Calculations on an ordered monolayer of the thiol C11H24OS (R-SH → RS* + ½ H2, R = 11-hydroxyundecyl) on bare Ni(111) (3.85 molecules per nm², 1 per cell) with rev-vdW-DF2 (remark: not checked against measurements) yield a grafting energy per molecule from the vapour onto the ungrafted surface (favourable when negative) of -2.61 eV, a ΔE_rxn per unit area (vs uncoated surface + gas, negative if exothermic) of -10.1 eV/nm² and a work function of the unfunctionalized surface of 5.37 eV.
Calculations on monoclinic (P21/c) ZrO2 with Zn on 3.12% of the cation sites and compensating vacancies on 1.56% of the O sites (clamped to the polar phase's (001) plane at +2% biaxial strain, in its own lowest orientation, one quasi-random Zr31ZnO63 cell) with PBEsol (remark: not checked against measurements) yield a film energy relative to the polar orthorhombic phase (Pca2_1) film of -81.2 meV per formula unit.
Calculations on Nd:HfO2 in the antipolar Pbca phase, 6.25 cation% Nd, with compensating V_O on 1.56% of O sites (in-plane cell vectors of the polar phase's (111) plane scaled by -2% biaxial strain, own orientation of lowest energy, one special quasi-random Hf30Nd2O63 cell) with r2SCAN (remark: not checked against measurements) yield a shortest edge length of the pseudo-cubic unit cell of 4.995 Å, a second-longest pseudocubic lattice parameter of 5.062 Å and a pseudocubic long-axis length of 5.222 Å.
With HSE06, we obtain for the Zr_Hf–Sn_Hf center in monoclinic hafnia (charge -1, spin 1/2, about C1 symmetry, nucleus: Sn with 6 O at 2.07 to 2.36 Å, part of the defect and with the most spin) (remark: this charge is never the stable one) a spin density integrated over the atom's Voronoi cell of 0.410 electrons, a spin-up minus spin-down s occupation in the atom's PAW sphere of 0.530 electrons, a l = 1 component of the spin population in the atom's PAW sphere of 0.042 electrons, a d-orbital spin population in the atom's PAW sphere of -0.003 electrons and a Nf↑ − Nf↓ in the atom's PAW sphere of 0.002 electrons.
Calculations on anatase TiO2 with 1 P for Ti and 1 N for O in 16 formula units (lowest arrangement found, stress-free, space group P1) with DD-PBE0 on r2SCAN+rVV10 geometries (remark: not checked against measurements) yield a calculated band gap Eg of 3.34 eV.
Calculations on the transition state of the gas-phase reaction Mo(cyclo[CH2CHCHCHCHCHCH])(CO)2 + Si(OH)(CH3)(OSiH3)2 → MoH(cyclo[CH2CHCHCHCHCHCH])(OSi(CH3)(OSiH3)2)(CO)2 (singlet path; second reactant: a molecular model of a silanol beside a methyl; surface modeled: a low-k organosilicate) with ωB97X-D3(BJ) yield a magnitude of the imaginary vibrational frequency of 1153 cm-1 and an overall charge on the first reactant's atoms by Hirshfeld (stockholder) partitioning of 0.28 e.
Calculations on a Zn atom (bonded to 4 O at 1.94 to 2.01 Å) in amorphous In-Ga-Zn oxide (In:Ga:Zn = 1:2:1) (defect-free, quenched sample 5) with LAK on r2SCAN geometries (remark: such values missed their lab check; a learned potential made the glass; the sign means little, as η is near 1) yield a ⁶⁷Zn quadrupolar coupling constant C_Q of -17.1 MHz.
Calculations on the reaction CH3CH2OH* → CH3CHOH* + H* on Mo(110) precovered with 5.3 I per nm² (1.12 nm² cell) with harmonic transition-state theory on r2SCAN+rVV10//rev-vdW-DF2 (remark: the same calculation in rev-vdW-DF2 missed its lab check on clean surfaces' barriers; the layer rearranges into a higher form than its reference, and a lower one may exist; the barrier may be too high, as the path starts above the reactants' lowest state) yield a log10 k_fwd (s⁻¹) at 200 °C of 2.4, a log10 k_fwd (s⁻¹) at 300 °C of 4.1, a log10 k_fwd (s⁻¹) at 400 °C of 5.3 and a log10 of the site-normalized backward rate constant in s⁻¹ at unit coverages, 300 °C of 7.3.
Calculations on the reaction O-SbCl2* + Se(SiMe3)2 → O-SbCl(Se(SiMe3))* + SiMe3Cl (ligand swap with a co-reactant; following O-H* + SbCl3 → O-SbCl2* + HCl; the grafted Sb is bonded to one O of the surface) on α-cristobalite SiO2(101) with 4.9 single silanols per nm² (1.63 nm² cell) with r2SCAN+rVV10 yield a formed Sb-Se bond length in the final state (FS) of 2.56 Å.
Calculations on CH3OH* → CH2OH* + H* on θ-CuAl2(101) (Al/Cu-terminated) with rev-vdW-DF2 (remark: this method missed its lab check) yield an activation energy from the adsorbed reactant of 1.75 eV and an Ea,app (from the gas-phase reactant) of 1.01 eV.
Calculations on an In atom (bonded to 6 O; 3.89 Å from the defect) at interstitial H (charge +1; as a hydroxyl; nearest metals Ga at 2.4 Å, In at 2.5 Å, In at 2.8 Å, In at 2.9 Å and In at 3.0 Å) in a-InGaZnO (In:Ga:Zn = 3:2:1) with r2SCAN (remark: such values missed their lab check, which had only other elements; a learned potential made the glass) yield a quadrupole coupling constant C_Q of ¹¹⁵In of -166 MHz and an electric field gradient asymmetry parameter of 0.67.
Calculations on a S adatom on Ir(111) with r2SCAN+rVV10 (remark: not checked against measurements) yield an adsorption energy referenced to the isolated gas-phase atom (negative if bound) of -5.569 eV.
With r2SCAN+rVV10 on rescaled rev-vdW-DF2 geometries, we obtain for atomic N on the Ti(0001) surface (1.9 N atoms/nm², most stable site) (remark: the same calculation in rev-vdW-DF2 missed its lab check on pure metals; magnetic, but relaxed without spin) an adsorption energy of N relative to gas-phase NH3 − 3/2 H2 (negative = exothermic) of -2.41 eV.
Calculations on the Ga_Zr–Al_Zr center in monoclinic zirconium dioxide (lowest formation energy configuration for each q) with DD-r2SCAN (remark: its two charges lie on unlike sites or axes; not checked against measurements) yield a (2−/0) transition level above the valence band of 1.96 eV, a ∂(ε(0/-2) − E_VBM)/∂P of 6 meV/GPa and a rate of change with pressure of EC − ET for the (0/-2) level of -4 meV/GPa.
With rev-vdW-DF2 with HSE06 band edges, we obtain for a P_O center in cubic STO (Δμi = 0 for all elements, relative to the elemental phases) (remark: an unsure finite-size correction; not checked against measurements) a formation energy for EF in the middle of the band gap of 2.06 eV and a favoured charge state with the Fermi energy at the middle of the band gap of 7 e.
With r2SCAN ΔSCF on r2SCAN+rVV10 geometries, we obtain for a Si atom (in a molecule with no bond to the surface; bonded to 3 H and N) of intact adsorbed SiH3(NiPr2) on Al2O3 (amorphous, 7.2 surface OH per nm²) (surface coverage 0.90 nm⁻²) (remark: not checked against measurements; one small patch, and a learned potential made the glass; the surface is metastable, as it has a lower form) a ΔBE(Si 2p3/2) vs. Si bonded to 3 H and N in SiH3(NiPr2)(g) of -0.25 eV, a silicon 2p3/2 initial-state core-level shift relative to Si bonded to 3 H and N in gaseous SiH3(NiPr2) of 0.61 eV and a final-state (screening) contribution to the Si 2p3/2 core-level shift relative to Si bonded to 3 H and N in gaseous SiH3(NiPr2) of -0.86 eV.
Calculations on the Si_Y–Ge_Y center in cubic yttria in Ia-3 (charge -2, on the Y site with 6 O at 2.25 to 2.33 Å, atom: O with 1 Si at 1.65 Å and 2 Y at 2.41 Å, 1.7 Å from the defect) with r2SCAN ΔSCF (remark: such values missed their lab check) yield a ΔBE(O 1s) vs. defect-free bulk of -0.02 eV, an initial-state contribution to the O 1s core-level shift relative to the perfect crystal of -0.20 eV and a final-state contribution to the O 1s core-level shift relative to the perfect crystal of 0.18 eV.
Calculations on an O atom (bonded to 2 Si at 1.64 Å with an angle of 123°; 2.6 Å from the defect's centre; 1.7 Å into the amorphous SiO2 from the interface at the C face (000-1) of 4H-SiC) at an O vacancy (charge 0; 4.3 Å into the amorphous SiO2 from the interface at the C face (000-1) of 4H-SiC) in a stack of SiO2 on the polar faces of 4H-SiC with HSE06 ΔSCF (remark: atoms' shifts narrowly missed their lab check; one small model of the interface) yield an O 1s core-level shift with respect to the mean binding energy in the interior of a-SiO2 without the defect of -0.30 eV.
With rev-vdW-DF2, we obtain for a single Ir-for-Ti substitution 4.2 Å deep in the Si-terminated C49-TiSi2(021) slab (setting with a < c < b) (remark: the real surface would probably be partly covered by its own adatoms) a h_Ir above the clean-surface top atomic plane of -4.39 Å, an Ir displacement from the ideal lattice site of 0.34 Å, a nearest Ir–Si separation of 2.49 Å, a Bader effective charge of Ir of -1.32 e and a largest atomic displacement in the host lattice of 0.22 Å.
With harmonic transition-state theory on rev-vdW-DF2, we obtain for the reaction Sc(N(CH3)2)3* → Sc(CH3NCH2)(N(CH3)2)2* + H* on Al/Sc-terminated Al3Sc(111) precovered with 6.9 CH3 per nm² (2.03 nm² surface supercell) (remark: this method missed its lab check on clean surfaces' barriers; may be too fast, as any rise to the separated fragments isn't counted) a log10 k_fwd (s⁻¹) at 200 °C of 0.7, a log10 k_fwd (s⁻¹) at 300 °C of 2.9, a log10 k_fwd (s⁻¹) at 400 °C of 4.4 and a log10 γ (reaction probability per gas-phase collision with the surface, no blocking by the layer, 300 °C) of -4.7.
With transition-state theory with Eckart tunneling on ωB97M-V//ωB97X-D3(BJ), we obtain for the gas-phase silylation HfI4 + Si2Cl6 → Hf(SiCl3)I3 + SiCl3I (remark: not checked against measurements) a high-pressure-limit log₁₀(reaction efficiency per collision) at 100 °C of -32.1, a high-pressure-limit log₁₀(reaction efficiency per collision) at 200 °C of -26.6, a high-pressure-limit log₁₀(reaction efficiency per collision) at 300 °C of -23.0 and a high-pressure-limit log₁₀(reaction efficiency per collision) at 400 °C of -20.5.
Calculations on an O atom (bonded to 2 In, 1 Ga and 1 Zn at 1.94 to 2.22 Å) in a-InGaZnO (In:Ga:Zn = 5:1:6) (no defects, quench #5) with r2SCAN with semicore states (remark: such values missed their lab check; a learned potential made the glass) yield a ¹⁷O C_Q of 2.72 MHz.
Calculations on a vanadium substitutional on In in zincblende indium(III) phosphide (lowest formation energy configuration for each q) with HSE06 yield a relaxation volume in charge state 0 of -9.8 Å³, a slope of the defect formation energy versus biaxial strain in the (001) plane (tensile positive) for charge state 0 of 39 meV/% and a formation energy change per unit tensile strain under [110] uniaxial stress, defect charge 0 of 19 meV/%.
With PBEsol, we obtain for the band of the symmetric Si-C stretch of CH3 bonded to Si (one mode per cell) at the reacting site after the step SiMe3(NMe2) → SiMe3* + NMe2* on bare Au(111) (1.2 nm² cell) (remark: such values missed their lab check in r2SCAN+rVV10; the real surface's full reconstruction is left out; the product may have lower forms) a harmonic frequency of 608 cm-1.
Calculations on GaP (F-43m) with a substitutional silicon concentration of 1.5×10²¹ cm⁻³ (6.25% of the phosphorus sublattice) (periodically repeated neutral dopants, lattice constants fixed at the undoped r2SCAN values, no SOC) with LAK on r2SCAN geometries (remark: not checked against measurements) yield a doping-induced shift of the lowest sublevel of the split valence band edge of -0.725 eV, a spectral weight carried by the lowest component of the split valence band maximum of 12 %, a dopant-induced energy shift of the second-lowest-lying state split from the valence-band edge of 0.287 eV and a spectral weight w of the second-lowest-lying state split from the VB edge of 87 %.
With r2SCAN, we obtain for an O atom (bonded to 2 In and 1 Ga; 1.63 Å from the defect) at interstitial H (charge +1; as a hydroxyl; nearest metals In at 2.6 Å, Ga at 2.7 Å, In at 2.7 Å, In at 2.8 Å and In at 2.8 Å) in a-InGaZnO (In:Ga:Zn = 3:1:1) (remark: not checked against measurements; a learned potential made the glass; without the cell's charged background, about 0.2 eV higher per unit of positive charge; with the core hole its sign may differ) an O 1s binding energy shift without final-state effects, relative to the O average in the defect-free film of 0.01 eV and a defect-induced initial-state shift in the O 1s binding energy of the same atom of 0.30 eV.
With B3LYP-D4/C-PCM, we obtain for the first intermediate in the aqueous cleavage of the Si-N bond of SiF2-NH in the ring SiF2NH(SiH2NH)3 (a cluster model of silicon nitride) by acid hydrolysis with H3O⁺ (3 further explicit waters, etchant at 1 mol/L, associative path; at this point: adduct) a silicon–nitrogen separation along the bond to the leaving group of 1.862 Å, a Si–O bond distance (new bond) of 1.714 Å and an angle subtended at the central atom by the added group and the leaving group of 114 degrees.
With ωB97M-V/SMD//B3LYP-D4, we obtain for the splitting of the Si–Si bond of the Si model cluster SiH3-SiH3 on reaction with the OH⁻ anion under aqueous conditions (associative attack at 1 molar etchant, with 6 more water molecules included explicitly) (remark: this method missed its lab check) a gas-phase electronic contribution to the activation free energy at 25 °C of -7.8 kJ mol⁻¹, a contribution of implicit solvation to the free energy of activation at 25 °C of 5.4 kJ mol⁻¹, a zero-point correction to the Gibbs free energy barrier at 25 °C of 6.1 kJ mol⁻¹, a finite-temperature enthalpy correction to the Gibbs free energy barrier (without ZPVE) at 25 °C of 1.7 kJ mol⁻¹ and a contribution of the entropy of activation to ΔG‡ at 25 °C (−TΔS‡) of 42.7 kJ mol⁻¹.
With PBEsol ΔSCF on r2SCAN geometries, we obtain for the Te_Si–Ge_Si center in c-silicon (charge 0, atom: Te with 3 Si at 2.63 to 2.66 Å and 1 Ge at 2.76 Å, part of the defect) (remark: such values missed their lab check, which had only other elements; one k-point can split like atoms by about 0.3 eV; less sure, as charge may have moved towards the hole) a Te 3d binding energy minus that of tellurium substituting for silicon in charge state +2 of -1.15 eV.
With HSE06 on r2SCAN geometries, we obtain for an O atom (bonded to 3 Ga; 3.77 Å from the defect) at interstitial H (charge +1; as a hydroxyl; nearest metals Ga at 2.3 Å, Zn at 2.3 Å, Ga at 2.6 Å, Ga at 2.7 Å and Ga at 2.8 Å) in amorphous Ga-Zn-O with Ga:Zn = 5:1 (remark: such values missed their lab check; a learned potential made the glass; includes a lasting rearrangement of the glass) a ¹⁷O C_Q of 5.94 MHz.
Calculations on Ti–O bond scission in Ti(OH)3-OTi(OH)3, a molecular model of TiO2, via acidic hydrolysis with H3O⁺ in water (no further explicit waters, etchant at 1 mol/L, hydrolysis) with B3LYP-D4/C-PCM (remark: this method missed its lab check; the metal has fewer neighbors than in many solids, so may react far more easily than its film; the metal may hold too few waters; with so few waters the barrier may be far off; ωB97M-V's barriers on metals are below measured ones; forms with a further bridge, which can be much lower, were left out) yield a free energy difference at 25 °C between the two points that fix the ωB97M-V barrier (upper minus lower) of 53.8 kJ mol⁻¹.
Calculations on an O atom (bonded to 4 Hf at 2.10 to 2.50 Å; 5.2 Å from the defect's centre; 3.1 Å into the amorphous HfO2 from the SiO2/HfO2 interface nearest the channel's upper face) at an O vacancy (charge 0; 4.5 Å into the amorphous HfO2 from the SiO2/HfO2 interface nearest the channel's upper face) in a stack of (001) silicon with HfO2 over an interlayer of SiO2 with r2SCAN ΔSCF on HSE06 geometries (remark: atoms' shifts narrowly missed their lab check; one small model of the interface; without the defect, a final state kept from drawing electrons into an empty level; a final state kept from drawing electrons into an empty level) yield a defect-induced shift in the O 1s binding energy of the same atom of 0.05 eV.